Calculated properties

compound  case  theory  remark  ⁷¹Ga quadrupole coupling C_Q (eQV_zz/h) [MHz]
melt-quenched amorphous InGaZnO4 (quench rate 270 K/ps)  Ga atom (bonded to 4 O; 3.37 Å from the defect) at interstitial H (charge -1; as H on metal; nearest metals In at 1.8 Å, In at 2.8 Å, Zn at 3.1 Å, Ga at 3.1 Å and Zn at 3.3 Å)  LAK on r2SCAN geometries  such values missed their lab check; a learned potential made the glass; usually not the lowest form at this charge  -21.5